Simulation summary

crystal; symmetry; system; theory; result
tetragonal CaRuFeP2; I-4m2, no. 119; -; TM; average DOS within approximately ±0.2 eV of the Fermi level 0.389 states/eV per atom
tetragonal Cu2GaVS4; I-4, no. 82; -; MACE-MPA-0 (machine-learned potential); volume per atom 19 Å^3/atom
monoclinic GaAl3As2P2; Pm, no. 6; -3% uniaxial strain along [010]; SevenNet-0+D3(BJ) (machine-learned potential); volume per atom 21 Å^3/atom
rhombohedral manganese(III) sulfide; R-3c, no. 167; -; DFT (r2SCAN); "average DOS within approximately ±0.2 eV of the Fermi level 0.471 states/eV per atom; max. atomic spin moment ms 2.927 μB"
cubic WRu; Pm-3m, no. 221; -; PET-OMat-S (machine-learned potential); volume per atom 15 Å^3/atom
hexagonal Li6AsBi; P-6m2, no. 187; -; DFT (LDA); volume per atom 18 Å^3/atom
rhombohedral Mg3Hg4Se7; R3m, no. 160; R3m order with 14% unlike pairs; SevenNet-0 (machine-learned potential); volume per atom 29 Å^3/atom
monoclinic W2Pt2AlCu; P2_1/m, no. 11; -3% biaxial strain in the (001) plane, other dimensions held; BLYP; average DOS within approximately ±0.4 eV of the Fermi level 0.484 states/eV per atom